Computed values

- Ga3AlAu4Zr4 in P-43m, ε_[001] = +2%, uniaxial: WC computed minimum direct energy gap 0.465 eV
- MgCaSb in I4/mmm: HSE06 (remark: doubtful: it includes the strain energy of another functional's geometry) heat of formation -0.8 eV atom⁻¹
- SnLiSr in P-6m2: HSE06 cell volume per atom 29 Å³ per atom
- Pr2ZrO2 in I4/mmm: LDA spin polarisation near the Fermi level 59.20 %, largest on-site spin moment 1.813 μB